DFT results

Crystal & Space group & Case & Functional & Remark & Result \\
\hline
zincblende indium phosphide & F-43m & O_{P} & r2SCAN+rVV10 with HSE06 band edges & not converged with the cell's size; this method missed its lab check & (0/+) charge transition level above the VBM 0.90 eV; (0/+) charge transition level below the CBM 0.51 eV; (−/0) charge transition level above the VBM 1.25 eV; (−/0) charge transition level below the CBM 0.16 eV \\
thermal ALD of RhSi on Si-terminated MnP-type RhSi(011) (axes b < a < c) from Rh(CH2CHCH2)(CO)2, then SiH3N(CH3)2 & - & doses: 10 Pa for 2 s then 100 Pa for 10 s, with 5 s purges & a mean-field microkinetic model on rev-vdW-DF2 (worse than guessing on published processes) & this model missed its lab check; growth from the precursor alone may be false; the model has no sink for the precursor's carbon, so any that stays limits growth; unlimited, CVD-like growth from an endless supply of gas, with solid C favoured & net growth per cycle (GPC) of Rh at 400 °C 41 atoms/nm²; net growth per cycle (GPC) of Si at 400 °C 55 atoms/nm² \\